DFT results

[r2SCAN+rVV10] NiTi2Te5 (nickel titanium telluride) (P63/mmc, #194) (remark: the magnetic order is undecided): net magnetization = 0.0 μB/atom
[r2SCAN+rVV10] CuPtS2 (copper platinum sulfide) (P-4m2, #115): net magnetization = 0.0 μB/atom
[r2SCAN+U] Cd4NiO5 (cadmium nickel oxide) (R-3m, #166): net magnetization = 0.0 μB/atom
[r2SCAN meta-GGA] BaScP2 (barium scandium phosphide) (Cmme, #67): net magnetization = 0.0 μB/atom
[r2SCAN meta-GGA] Hf5MnSb2 (hafnium manganese antimonide) (I4/mcm, #140) (remark: the magnetic order is undecided): net magnetization = 0.2 μB/atom
[r2SCAN+rVV10] La2MgSnTe6 (lanthanum magnesium tin telluride) (P4/nmm, #129): net magnetization = 0.0 μB/atom
[r2SCAN meta-GGA] SrNbWO6 (strontium niobium tungsten oxide) (P21/c, #14): net magnetization = 0.0 μB/atom
[r2SCAN meta-GGA] CrGe (chromium germanide) (P213, #198): net magnetization = 0.0 μB/atom